First-principles data

crystal  space group  case  theory  result
CoRh2Te4  -  (001) surface slab, thickness: approx. 12 Å, indexing: ordered cell  PBEsol  density of states within about 0.2 eV of the Fermi level 0.745 states/eV per atom; largest spin moment on one atom 0.000 μB
BaFe2Se4(100) slab  I4/m  slab thickness = 11.5 Å  PBEsol  density of states within about 0.2 eV of the Fermi level 0.689 states/eV per atom; spin polarisation near the Fermi level -47.90 %; largest spin moment on one atom 0.815 μB